{"formula": "Ti₃NbB₄", "sg": "Pm", "case": "neutral boron monovacancy (site 1 of 4), under -2.4% of biaxial strain in the (010) plane (on the ordered crystal's own axes), 32-atom cell, from the pure elements", "xc": "PET-OMAD-S (machine-learned potential)", "formation energy E_f [eV]": 3.06}
{"formula": "titanium(IV) oxide", "sg": "Fd3̄m", "case": "neutral titanium monovacancy, 24-atom cell, O-rich", "xc": "GGA-PBE", "formation energy E_f [eV]": 8.02}
{"formula": "bismuth tellurium iodide", "sg": "P3m1", "case": "neutral hydrogen at an interstitial site, 27-atom cell, from the pure elements", "xc": "r²SCAN+D3(BJ)", "remark": "doubtful", "formation energy E_f [eV]": 1.20}
{"formula": "La₂Ti₂SiO₉", "sg": "C2/m", "case": "neutral silicon self-interstitial, 28-atom cell, from the pure elements", "xc": "GGA-PBE", "remark": "doubtful: it includes the strain energy of another functional's geometry", "formation energy E_f [eV]": 3.65}
{"formula": "La₃Al₁₁", "sg": "C2/m", "case": "neutral lanthanum monovacancy (site 2 of 2), 28-atom cell, La-rich", "xc": "r²SCAN+D3(BJ)", "remark": "doubtful: it includes the strain energy of another functional's geometry", "formation energy E_f [eV]": 3.74}
{"formula": "trigonal elemental selenium", "case": "neutral hydrogen at an interstitial site, 27-atom cell, from the pure elements", "xc": "PBE+D3", "remark": "doubtful: it includes the strain energy of another functional's geometry", "formation energy E_f [eV]": 0.99}
{"formula": "NbTi₃O₈", "sg": "Cmmm", "case": "neutral oxygen monovacancy (site 2 of 3), 24-atom cell, from the pure elements", "xc": "SevenNet-l3i5 (machine-learned potential)", "formation energy E_f [eV]": 5.06}
{"formula": "TaPbS₂", "sg": "P6₃/mmc", "case": "neutral tantalum-on-lead antisite, 32-atom cell, from the pure elements", "xc": "GGA-PBE", "remark": "doubtful: it includes the strain energy of another functional's geometry", "formation energy E_f [eV]": 2.47}
{"formula": "TaWSe₄", "sg": "P3̄m1", "case": "neutral tantalum monovacancy, 36-atom cell, from the pure elements", "xc": "rev-vdW-DF2", "formation energy E_f [eV]": 4.17}
{"formula": "ZrTa₂C₃", "sg": "P3̄m1", "case": "neutral tantalum monovacancy, 24-atom cell, from the pure elements", "xc": "GGA-PBE", "formation energy E_f [eV]": 5.52}
{"formula": "Ni3IrGe2Si2", "sg": "I4mm", "case": "neutral Si-on-Ge antisite (6-fold site), 32-atom cell, from the pure elements", "xc": "GGA-PBE", "formation energy E_f [eV]": -0.59}
{"formula": "Ca₂Y₂CAs₂", "sg": "P6̄m2", "case": "neutral carbon monovacancy, 28-atom cell, from the pure elements", "xc": "PET-MAD-S 1.6 (machine-learned potential)", "formation energy E_f [eV]": 0.50}
{"formula": "CaCuP", "sg": "P6₃/mmc", "case": "neutral calcium monovacancy, 24-atom cell, from the pure elements", "xc": "GGA-PBEsol", "formation energy E_f [eV]": 3.58}
{"formula": "Ta₂NbSi₆", "sg": "C222", "case": "neutral tantalum monovacancy, 36-atom cell, from the pure elements", "xc": "PET-OMat-S (machine-learned potential)", "formation energy E_f [eV]": 3.82}
{"formula": "Ge3C", "sg": "P63mc", "case": "neutral Ge-on-C antisite, 32-atom cell, C-rich", "xc": "GGA-PBEsol", "formation energy E_f [eV]": -2.23}
{"formula": "molybdenum monoarsenide", "sg": "P6₃/mmc", "case": "neutral molybdenum monovacancy (site 1 of 2), 32-atom cell, Mo-rich", "xc": "GGA-PBEsol", "formation energy E_f [eV]": 1.26}
{"formula": "ordered RuCl₁.₅Br₁.₅", "sg": "Amm2", "case": "neutral bromine monovacancy (site 2 of 2), 32-atom cell, from the pure elements", "xc": "PET-OMat-S (machine-learned potential)", "remark": "doubtful: it includes the strain energy of another functional's geometry", "formation energy E_f [eV]": 2.19}
{"formula": "ordered WS₀.₅Se₁.₅", "sg": "P6̄m2", "case": "neutral selenium monovacancy (site 1 of 3), 36-atom cell, from the pure elements", "xc": "PET-OMAD-S (machine-learned potential)", "remark": "doubtful: it includes the strain energy of another functional's geometry", "formation energy E_f [eV]": 3.16}
{"formula": "In5AlN6", "sg": "P3m1", "case": "neutral N vacancy (site 1 of 6), 36-atom cell, from the pure elements", "xc": "GGA-PBE", "formation energy E_f [eV]": 1.27}
{"formula": "ordered Ge₀.₂₅Si₀.₇₅O₂", "sg": "C2", "case": "neutral germanium-on-silicon antisite (site 1 of 2), 24-atom cell, from the pure elements", "xc": "DFT-LDA", "formation energy E_f [eV]": 3.82}
{"formula": "Si₂CGe", "sg": "P3m1", "case": "neutral carbon-on-germanium antisite (site 1 of 2), 32-atom cell, from the pure elements", "xc": "DFT-LDA", "remark": "doubtful: it includes the strain energy of another functional's geometry", "formation energy E_f [eV]": -0.78}
{"formula": "ordered Sn₀.₂Si₀.₈C", "sg": "I4̄m2", "case": "neutral carbon monovacancy (site 3 of 3), 50-atom cell, from the pure elements", "xc": "PBE+D3(BJ)", "remark": "doubtful: it includes the strain energy of another functional's geometry", "formation energy E_f [eV]": 1.53}
{"formula": "PtPdGeSi", "sg": "Pmc2₁", "case": "neutral palladium monovacancy, 32-atom cell, from the pure elements", "xc": "GGA-PBE", "formation energy E_f [eV]": 1.83}
{"formula": "disodium tetrasulfide", "sg": "I4̄2d", "case": "neutral sulfur monovacancy (2-fold site), 24-atom cell, Na-rich", "xc": "PBEsol+D3(BJ)", "remark": "doubtful: it includes the strain energy of another functional's geometry", "formation energy E_f [eV]": -0.12}
{"formula": "ordered Ta₀.₂₅Nb₀.₇₅N", "sg": "P6̄m2", "case": "neutral nitrogen monovacancy (next to 4 Nb and 2 Ta), 24-atom cell, from the pure elements", "xc": "GGA-PBEsol", "formation energy E_f [eV]": 4.85}
{"formula": "1T-titanium(IV) selenide", "sg": "P3̄m1", "case": "neutral titanium monovacancy, 27-atom cell, Ti-rich", "xc": "r²SCAN+D3(BJ)-ATM", "formation energy E_f [eV]": 6.37}
{"formula": "alpha-titanium", "sg": "P6₃/mmc", "case": "neutral titanium vacancy, 36-atom cell, from the pure elements", "xc": "MEAM (force field)", "formation energy E_f [eV]": 1.82, "lab value": "Ti (P63/mmc): vacancy formation energy 1.27 eV"}
{"formula": "Ti2TaNbAl12", "sg": "Pmmm", "case": "neutral Ti vacancy, 32-atom cell, from the pure elements", "xc": "GGA-PBEsol", "formation energy E_f [eV]": 2.77}
{"formula": "MnAu₂", "sg": "I4/mmm", "case": "neutral gold monovacancy, 27-atom cell, Mn-rich", "xc": "GGA-PBE", "formation energy E_f [eV]": 0.92}
{"formula": "Al₂GaBNP₃", "sg": "Amm2", "case": "neutral boron self-interstitial, 32-atom cell, from the pure elements", "xc": "GGA-PBE", "remark": "doubtful: it includes the strain energy of another functional's geometry", "formation energy E_f [eV]": 2.57}
{"formula": "CoNiSi4", "sg": "P4/mmm", "case": "neutral H interstitial, 24-atom cell, from the pure elements", "xc": "r²SCAN", "formation energy E_f [eV]": 1.20}
{"formula": "Ga₂S₂Te", "sg": "I4₁md", "case": "neutral lithium at an interstitial site, 30-atom cell, from the pure elements", "xc": "vdW-DF-cx", "remark": "doubtful: it includes the strain energy of another functional's geometry", "formation energy E_f [eV]": -0.40}